Simulation summary

When NaAuI6 [P-1, no. 2] is calculated with r2SCAN+rVV10, the conduction-band mass along the layers is 1.9 m0, the density-of-states mass of conduction electrons is 3.2 m0, the electron effective density of states (Nc) at 300 K is 1.4e+20 cm^-3, the energy difference between the first and second conduction bands is 0.68 eV, the mh* is 1.1 m0 and the effective hole mass in the layer plane is 1.3 m0.
When Sr3Mg4 [I4/mmm, no. 139] is calculated with DFT-r2SCAN, the resistivity–mean free path product along the worst axis is 17.8 ×10⁻¹⁶ Ω m².
We ran DFT-HSE06 on Rb2Zn3Se4 [Ibam, no. 72] and found that its theoretical min. direct gap is 3.20 eV, its theoretical E_gap with SO coupling is 3.06 eV and its theoretical minimum vertical band gap in the presence of SOC is 3.06 eV.
When cadmium(II) oxide [I4/mcm, no. 140] is calculated with DFT-r2SCAN, the Cd 4d electron count per atom (filled states) is 9.9, the centre of gravity of the occupied Cd 4d states with respect to the top of the valence band is -6.97 eV, the O 2p electron count per atom (filled states) is 5.3 and the centre of gravity of the occupied O 2p states with respect to the top of the valence band is -2.30 eV.
When La2RhAg [P2_1/m, no. 11] is calculated with DFT-r2SCAN, the imaginary part of the dielectric constant due to interband transitions at 3 eV is 12 and the imaginary part of the dielectric constant due to interband transitions at 5 eV is 6.4.
When HfO2 [P21212] is calculated with DFT-r2SCAN, the Hf–O nearest-neighbor distance is 2.00 Å.
When Tl3Tm3PaS8 [R-3m, no. 166] is calculated with r2SCAN+rVV10 shifted to the HSE06 gap, the RI at 589 nm (polarization ⊥ c) is 2.62 and the c-axis refractive index at 589 nm is 2.56.
We ran r2SCAN+rVV10 on BaSr3Pd [Cmmm, no. 65] and found that its theoretical energy band gap is 0.00 eV.